{"compound": "amorphous InGaZnO4 quenched at 270 K/ps", "system": "Ga atom (neighbours O at 1.91, 1.93, 2.05, 2.10 and 2.12 Å; H at 1.76 Å; nearest metal Ga at 2.99 Å; 1.76 Å from the defect) at an O vacancy with one H 3.6 Å away (charge -1; as H on metal; the missing O was bonded to 2 In and 1 Ga; the metals nearest to the vacant site are Zn at 1.5 Å, In at 1.9 Å, Zn at 2.1 Å, Zn at 2.6 Å and Ga at 3.0 Å)", "method": "r²SCAN ΔSCF", "remark": "not checked against measurements; a learned potential made the glass; metals trap two of the electrons, and in HSE06 such forms are almost never as stable as charge +1; includes a lasting rearrangement of the glass; without the cell's charged background, about 0.2 eV higher per unit of positive charge", "gallium 2p core-level binding energy minus its mean value in the film without defects [eV]": 0.01}
{"compound": "In-Ga-Zn oxide (amorphous, 1:2:1 metal atomic ratio)", "system": "nearest metal to an H on metal at interstitial H (charge -1)", "method": "LAK ΔSCF on r²SCAN geometries", "remark": "not checked against measurements; a learned potential made the glass; without the cell's charged background, about 0.2 eV higher per unit of positive charge; most sites include a lasting rearrangement of the glass; most sites probably have a lower form", "Ga 2p core-level shift (CLS) averaged over 15 Ga sites and referenced to the mean Ga binding energy in the defect-free film [eV]": -0.29, "lower end of the range of Ga 2p binding-energy shifts ΔEb at 15 Ga sites (zero at the Ga mean of the film without defects) [eV]": -0.72, "shift in Ga 2p core-electron binding energy (ΔCEBE) from the Ga average of the film without defects, maximum of 15 gallium sites [eV]": 0.32, "average Ga 2p binding energy of the 7 sites bonded to 3 O and 1 H minus the average for Ga in the defect-free film [eV]": -0.31, "average Ga 2p binding energy of the 8 sites bonded to 4 O and 1 H minus the average for Ga in the defect-free film [eV]": -0.28, "Zn 2p core-level shift (CLS) averaged over 12 Zn sites and referenced to the mean Zn binding energy in the defect-free film [eV]": -0.04}
{"compound": "a-InGaO (In:Ga = 1:1)", "system": "Ga atom (with a share of the trapped electrons; neighbours O at 1.90, 1.90 and 2.00 Å; nearest metal Ga at 2.55 Å; 1.46 Å from the defect) at an O vacancy (charge 0; the missing O was bonded to 1 In and 2 Ga; nearest metals Ga at 1.5 Å, Ga at 1.7 Å, In at 2.3 Å, In at 3.5 Å and In at 3.6 Å)", "method": "LAK ΔSCF on r²SCAN geometries", "remark": "not checked against measurements; a learned potential made the glass", "gallium 2p core-level binding energy minus its mean value in the film without defects [eV]": -0.66}
{"compound": "a-GaZnO (Ga:Zn = 5:1)", "system": "Ga atom (neighbours O at 1.83, 1.84, 1.85 and 1.88 Å; nearest metal Ga at 2.96 Å; 2.44 Å from the defect) at interstitial H (charge +1; as a hydroxyl; nearest metals Ga at 2.4 Å, Ga at 2.4 Å, Ga at 2.8 Å, Zn at 2.9 Å and Ga at 3.0 Å)", "method": "HSE06 ΔSCF on r²SCAN geometries", "remark": "not checked against measurements; a learned potential made the glass; without the cell's charged background, about 0.2 eV higher per unit of positive charge", "gallium 2p core-level binding energy minus its mean value in the film without defects [eV]": 0.59}